First-principles data

- TlMnRhSe3 (Cmcm): DFT (r2SCAN) net moment per magnetic atom with spins free to turn 0.00 μB
- rutile manganous fluoride (P4<sub>2</sub>/mnm, #136): r²SCAN+U net moment per magnetic atom with spins free to turn 0.00 μB
- CrTlSe<sub>2</sub> (R-3m, #166): DFT (r2SCAN) net moment per magnetic atom with spins free to turn 3.01 μB